Computed values

Task: estimate the PBE+rVV10L result for Ge incorporated on the As sublattice in tetragonal SrCuNiAs2 [I-4m2] (1 of 10 replaced) (remark: doubtful: it includes the strain energy of another functional's geometry).
Answer: substitution energy 0.23 eV

Q: What does GGA-PBEsol give for orthorhombic cobalt monoboride (CoB) [Pnma]?
A: The formation energy is -0.47 eV/atom.

Q: What does GGA-PBEsol give for the (001) surface of orthorhombic yttrium chromite (YCrO3) [Pnma] (film thickness 5.2 Å) (remark: not the ground state)?
A: The electron affinity is 3.50 eV.

Task: estimate the PET-OMAD-S (machine-learned potential) result for orthorhombic NbWMoSi6 [Fmm2] (remark: without LO-TO splitting).
Answer: highest zone-center phonon frequency 395 cm-1

Task: estimate the GGA-PBEsol result for the (110) surface of Ti2CuAl [Pmmm] (7.0 Å film).
Answer: work function 4.07 eV

Q: What does optB88-vdW give for the (10-10) surface of Ti2NbCN2 [P-3m1] (10.6 Å film)?
A: The work function is 4.11 eV.

Q: What does GGA-PBEsol give for the (010) surface of orthorhombic In2AlP3 [Imm2] (film thickness 18.2 Å)?
A: The surface energy is 0.71 J/m2.

Task: estimate the SevenNet-l3i5+D3(BJ) (machine-learned potential) result for the (010) surface of orthorhombic BGaAlP3 [Imm2] (film thickness 7.2 Å).
Answer: surface energy 1.16 J/m2

Task: estimate the GGA-PBEsol result for inverse Heusler Mn2RuSi (remark: doubtful: the average over energy may be far from the value at the Fermi level itself, and can even change the other way).
Answer: spin polarisation near the Fermi level 69.73 %

Task: estimate the GGA-PBE result for V4AlC3 MAX phase [P63/mmc].
Answer: density of states within about 0.4 eV of the Fermi level 0.415 states/eV per atom

Task: estimate the GGA-PBEsol result for orthorhombic PtSi [Pnma].
Answer: density of states within about 0.4 eV of the Fermi level 0.239 states/eV per atom

Task: estimate the vdW-DF-C09 result for Si incorporated on the B sublattice in calcite-type iron borate (12.5% Si substitution) (remark: not the ground state).
Answer: density of states within about 0.4 eV of the Fermi level 0.541 states/eV per atom, spin polarisation near the Fermi level -53.82 %, net spin moment of the cell 37.32 μB and largest spin moment on one atom 3.990 μB